1. La4C2N5 in C2/m: r²SCAN enthalpy of formation -1.17 eV per atom
2. La2Ag3Al4Sn in P-4m2: r²SCAN enthalpy of formation -0.43 eV per atom
3. Cs2LiNd(BO3)2 in Pbcm: r²SCAN enthalpy of formation -2.70 eV per atom
4. LaRhSn2 in Cmcm: r²SCAN enthalpy of formation -0.84 eV per atom